Calculated properties

Formula; Symmetry; System; Method; Remark; Result
Pt2Mo-type VNi2; Immm; -; HSE12; -; calculated Eg 0.00 eV
K2AgSbO4; I-4; -; GGA-PBEsol; doubtful; "average high-frequency dielectric constant 3.942; orientationally averaged refractive index in the long-wavelength limit 1.985"
tetradymite-type Bi2Te2Se; R-3m; +5.4% shear strain between [11-20] and [1-100]; GFN1-xTB (tight binding); -; lowest ω_opt(Γ) (< 0 if imaginary) 41.29 cm⁻¹
Sn3S2Se2Te2; No. 156; -; vdW-DF3-opt1; -; volume per atom 26.3 Å³/atom
lithium zinc phosphide; No. 186; -; GGA-PBEsol; -; CBM effective mass 0.20 mₑ
SrP; No. 12; -; AM05; -; near-Fermi-level density of states (DOS, window half-width ≈ 0.4 eV) 0.638 states/eV per atom
LaLuY2O6; No. 6; -; GAM; -; "average high-frequency dielectric constant 4.412; orientationally averaged refractive index in the long-wavelength limit 2.100"
AgAuSe2; No. 12; in the unit cell of AgAuS2; r²SCAN; -; lowest ω_opt(Γ) (< 0 if imaginary) 49.78 cm⁻¹